Relaxed structures from a DFT study of the reaction TiCl4* → TiCl3* + Cl* on Al-terminated Al3Ti(110) precovered with 17.1 H per nm²

They can include metastable forms and reference structures, such as a clean host or a free molecule. Learned potentials proposed many of the starting structures, and made any amorphous part.

A slab (Al66H24Ti18), relaxed in rev-vdW-DF2 with the first 48 atoms held:
108
Lattice="10.842 0 0 -2.7105 12.9145 0 0 0 27.5" pbc="T T F"
Al 1.355 2.152 6
Al 4.066 2.152 6
Al 6.776 2.152 6
Al 9.487 2.152 6
Al -1.355 6.457 6
Al 1.355 6.457 6
Al 4.066 6.457 6
Al 6.776 6.457 6
Al -1.355 10.762 6
Al 1.355 10.762 6
Al 4.066 10.762 6
Al 6.776 10.762 6
Al 0 0 7.355
Ti 2.711 0 7.355
Al 5.421 0 7.355
Ti 8.132 0 7.355
Ti 0 4.305 7.355
Al 2.71 4.305 7.355
Ti 5.421 4.305 7.355
Al 8.132 4.305 7.355
Al 0 8.61 7.355
Ti 2.711 8.61 7.355
Al 5.421 8.61 7.355
Ti 8.131 8.61 7.355
Al 1.355 2.152 8.71
Al 4.066 2.152 8.71
Al 6.776 2.152 8.71
Al 9.487 2.152 8.71
Al -1.355 6.457 8.71
Al 1.355 6.457 8.71
Al 4.066 6.457 8.71
Al 6.776 6.457 8.71
Al -1.355 10.762 8.71
Al 1.355 10.762 8.71
Al 4.066 10.762 8.71
Al 6.776 10.762 8.71
Ti 0 0 10.066
Al 2.711 0 10.066
Ti 5.421 0 10.066
Al 8.132 0 10.066
Al 0 4.305 10.066
Ti 2.71 4.305 10.066
Al 5.421 4.305 10.066
Ti 8.132 4.305 10.066
Ti 0 8.61 10.066
Al 2.711 8.61 10.066
Ti 5.421 8.61 10.066
Al 8.131 8.61 10.066
Al 1.324 2.139 11.403
Al 6.735 2.149 11.432
Al 4.019 2.185 11.387
Al 9.455 2.152 11.366
Al 1.339 6.455 11.44
Al 4.053 6.47 11.402
Al 9.473 6.475 11.423
Al -1.357 10.728 11.419
Al 1.354 10.768 11.44
Al 4.05 10.767 11.412
Al 6.768 6.437 11.459
Al 6.768 10.774 11.461
Al 5.315 8.625 12.614
Al -0.008 0.123 12.728
Al 2.658 4.169 12.681
Al -0.048 8.607 12.664
Al 5.423 0.237 12.835
Al 8.107 4.083 12.803
Ti 2.649 8.611 12.755
Ti 8.043 8.6 12.82
Ti 5.367 4.342 12.889
Ti -0.034 4.359 12.876
Ti -0.026 12.883 12.865
Ti 5.438 12.897 12.911
H 3.898 4.999 13.874
H -1.454 12.182 13.886
H 3.98 12.219 13.92
Al 9.6 2.137 13.989
H 9.428 5.007 13.98
H 6.603 8.492 14.021
Al 3.97 2.131 14.078
Al 1.363 2.268 14.146
Al 6.634 6.496 14.189
Al 1.207 6.622 14.2
Al 3.854 6.799 14.219
Al 3.87 10.411 14.232
Al 1.225 10.541 14.194
Al 6.66 10.696 14.191
Al 6.764 2.224 14.303
Al 9.286 6.769 14.265
Al -1.557 10.409 14.277
H 2.493 0.809 14.433
H 0.851 4.919 14.396
H 0.788 12.192 14.352
H 8.244 1.039 14.463
H 5.164 3.388 14.452
H 6.083 4.897 14.47
H 2.932 8.62 14.549
H 6.098 12.275 14.492
H 8.625 8.599 14.569
H 2.782 2.748 15.234
H 2.571 6.239 15.333
H 7.959 6.196 15.345
H -0.19 6.985 15.335
H 5.254 7.013 15.259
H -0.186 10.22 15.335
H 5.279 10.175 15.26
H 2.577 10.977 15.327
H 7.994 11.015 15.363
H 6.729 2.221 15.907
